Calculated properties

- 4H-silicon carbide in P6_3mc, no. 186, antimony at the carbon position (SbC), 4H polytype, hexagonal (h) C site, neutral, 1 unpaired electron, averaged over directions: PBEsol (partly with r2SCAN force constants) + T-matrix and Boltzmann transport (remark: the same calculation in r2SCAN missed its lab check; leaves out scattering by the defect's spin or reorientation; rough, as it's largely extrapolated to long waves; from a small supercell, whose images affect the defect strongly; sensitive to a small gap between the defect's levels) lattice thermal conductivity at 300 K (1e21 defects/cm³) 37.2 W/(m K)
- TS1 structure for attack of HF on GaF2(H2O)-OGa(OH)2(H2O) (a molecular model of Ga2O3) leading to Ga–O cleavage in water, 3 further explicit waters, etchant at 1 mol/L, a path on which the metal first binds the new group; at this point: Ga-F forms and H transfer: ωB97M-V/SMD//B3LYP-D4 Ga-O Wiberg bond order (bond to the leaving group) 0.47, intrinsic atomic orbital charge on the central Ga 1.41 e, intrinsic atomic orbital charge on the leaving O -0.83 e, Ga-F Wiberg bond order (forming bond) 0.08